[GGA-PBEsol] SrPd2Au4 in I4/mmm, (100) face, 7.0 Å thick layer: calculated band gap = 0.00 eV
[MS-B86bl] Ti3VAl2C2 in P-3m1, P_C (site 3 of 3), 8.33% P doping: density of states within about 0.4 eV of the Fermi level = 0.461 states/eV per atom
[DFT-LDA] HfTa2Al2, (100) film, ≈11-Å-thick layer, indices in the ordered crystal's lattice basis: density of states within about 0.2 eV of the Fermi level = 0.979 states/eV per atom
[HSE] Li2TlAsS4 in I-42m, (100) face, 6.6 Å thick layer: electron affinity = 3.56 eV
[HISS+SOC] SrMgHfPt2 in I-4m2, (100) face, 6.5 Å thick layer: density of states within about 0.2 eV of the Fermi level = 0.384 states/eV per atom
[mBEEF] Cs2TcBr6 in Fm-3m, (111) face, 12.1 Å thick layer: density of states within about 0.2 eV of the Fermi level = 1.707 states/eV per atom
[GGA-PBEsol] Yb2SnGe2 in P4/mbm, Zn_Ge, 1 in every 12 substituted: substitution energy = 0.56 eV
[vdW-DF3-opt2] Ti2MoGe6 in C222, Ta_Ti, 1 in every 8 substituted (remark: doubtful: it includes the strain energy of another functional's geometry): substitution energy = 0.69 eV
[SevenNet-0+D3(BJ) (machine-learned potential)] TaVMo2O11 in R3m, sheet, 2L: cleavage energy = 0.47 J/m2
[HSE] CoGa5 in I4/mcm, Al_Ga (2-fold site), 1 in every 20 substituted: density of states within about 0.4 eV of the Fermi level = 0.251 states/eV per atom
[r²SCAN+D3(BJ)-ATM] MgTiN2 in R-3m, (11-20) face, 7.5 Å thick layer: surface energy = 3.01 J/m2
[HSE] MgGa2 in I4/mmm, Al_Mg, 1 in every 9 substituted (remark: doubtful): density of states within about 0.4 eV of the Fermi level = 0.351 states/eV per atom
[r²SCAN] IrCo6 in P-6m2: density of states within about 0.4 eV of the Fermi level = 0.888 states/eV per atom, spin polarisation near the Fermi level = -53.59 %, largest spin moment on one atom = 1.986 μB
[HSE] ZrSe2I2, P substituting for Se (site 1 of 2) in a sheet, 1 in 12: lattice constant a = 7.391 Å, lattice constant b = 12.88 Å, height between the outermost atoms = 4.308 Å, mean distance from the doped site to its nearest neighbour = 2.196 Å, change in area per atom = 0.816 %
[HSE] Pt7Ni2, (11-20) film, ≈7-Å-thick layer, film plane {211} in the underlying cubic frame, outermost Pt exchanged for Pd: calculated band gap = 0.00 eV
[r²SCAN] Pb5CdSe6 in C2/m, (010) surface, 19.1 Å film: mean distance to the nearest neighbour = 2.911 Å, distance between the film's outermost nuclei = 16.99 Å, shortest distance between two atoms = 2.735 Å